[r2SCAN] NdBO3 (space group P-1), at 300 K: lattice thermal conductivity = 2.7 W/(m K), isotopically pure lattice thermal conductivity = 2.7 W/(m K), lattice thermal conductivity in 100 nm grains = 2.2 W/(m K), lattice thermal diffusivity = 1.2 mm²/s, isochoric heat capacity = 2.24 MJ/(m³ K), heat capacity weighted anharmonic linewidth percent of frequency = 2.8
[r2SCAN] MgZn2O3 (space group No. 44), at a temperature of 300 K: lattice thermal conductivity (a) = 40 W/(m K), lattice thermal conductivity (b) = 29 W/(m K), lattice thermal conductivity (c) = 32 W/(m K)
[r2SCAN+U] manganite (MnO(OH)), at a temperature of 600 K: lattice thermal conductivity = 8.5 W/(m K), isotopically pure lattice thermal conductivity = 8.5 W/(m K), lattice thermal conductivity in 100 nm grains = 6.6 W/(m K), lattice thermal diffusivity = 2.2 mm²/s, isochoric heat capacity = 3.86 MJ/(m³ K), heat capacity weighted anharmonic linewidth percent of frequency = 3.4
[r2SCAN] α-NaTiO(PO4), at a temperature of 300 K: lattice thermal conductivity (a) = 2.5 W/(m K), lattice thermal conductivity (b) = 2.5 W/(m K), lattice thermal conductivity (c) = 2.8 W/(m K)